r2SCAN+rVV10 run on InKCl (P4/nmm, #129) finished: least plasma energy over polarisations = 0.39 eV, share of sunlight that a flat surface absorbs = 37 %, plasmonic quality −ε1/ε2 at 633 nm = 5.08, reflectance at 633 nm = 65 %